First-principles data

* monoclinic HfO2 [P21/c], H(i)–Nb(Hf) center, charge 0, atom: O with 1 Nb at 1.96 Å and 2 Hf at 2.09 to 2.18 Å, 2.0 Å from the defect: DFT (r2SCAN) QTAIM atomic charge of O in the ground state -1.23 e, defect-induced change in the Bader charge on oxygen 0.06 e
* monoclinic ZrO2 [P21/c], Hf on Zr's site next to interstitial F, charge -1: DFT (r2SCAN) Bader atomic charge at a single O site (distance to defect centre: 3.2 Å) -1.36 e, Bader atomic charge at a single O site (distance to defect centre: 3.3 Å) -1.28 e, net Bader charge of one oxygen atom located 3.5 Å from the center of the defect, for the lower-valued of 2 kinds of site there -1.36 e, Bader charge on a single O atom at 3.5 Å from the defect centre, the higher of 2 distinct values there -1.27 e, Bader atomic charge at a single O site (distance to defect centre: 3.9 Å) -1.36 e, Bader atomic charge at a single Zr site (distance to defect centre: 4.0 Å) 2.67 e